Computed values

| Crystal | Symmetry | Case | Method | Calculated band gap [eV] |
|---|---|---|---|---|
| ordered HgTeSe1.5S0.5 | Cm, No. 8 | -1.5% (001) biaxial strain | HSE06+D3(BJ) | 0.93 |